DFT results

Q: What does HSE06 give for Cd substituting for Ag in LaPt4Ag (F-43m) (1 in 4)?
A: The N(E) within ~0.4 eV of E_F is 0.433 states/eV per atom.

Task: estimate the r2SCAN result for Zn substituting for Cu in Pd2Cu (I4/mmm) (1 in 9).
Answer: substitution energy E_sub -1.19 eV